{"formula": "Zr2AgAuZn4", "sg": "No. 38", "xc": "r²SCAN+SOC", "remark": "doubtful: it includes the strain energy of another functional's geometry", "energy of formation [eV per atom]": -0.32}
{"formula": "Mg3YLu2Pd2Au", "sg": "No. 38", "xc": "r²SCAN", "energy of formation [eV per atom]": -0.70}
{"formula": "Al3GaP4S12Se4", "sg": "P1", "xc": "GGA-PBEsol", "energy of formation [eV per atom]": -0.49}
{"formula": "K2PdMg2Cl8", "sg": "No. 12", "xc": "GGA-PBEsol", "energy of formation [eV per atom]": -1.60}
{"formula": "Ta2Ni3PdAu2", "sg": "I212121", "xc": "GGA-PBEsol", "energy of formation [eV per atom]": -0.25}
{"formula": "Sc3Ni", "sg": "No. 63", "xc": "r²SCAN", "energy of formation [eV per atom]": -0.26}
{"formula": "PbCdS2", "sg": "No. 122", "xc": "r²SCAN", "energy of formation [eV per atom]": -0.59}
{"formula": "TaPd2Ni", "sg": "No. 139", "xc": "HSE", "energy of formation [eV per atom]": -0.49}
{"formula": "Ti5Mo", "sg": "No. 38", "xc": "PET-OMat-S (machine-learned potential)", "energy of formation [eV per atom]": 0.02}
{"formula": "Pd3Zn", "sg": "Imm2", "xc": "MACE-MPA-0 (machine-learned potential)", "energy of formation [eV per atom]": -0.31}
{"formula": "ordered Mg0.4Zn0.6Te", "sg": "No. 44", "xc": "SCAN", "remark": "doubtful: it includes the strain energy of another functional's geometry", "energy of formation [eV per atom]": -0.67}
{"formula": "LiCd2GaSe4", "sg": "I-42m", "xc": "r²SCAN", "energy of formation [eV per atom]": -0.91}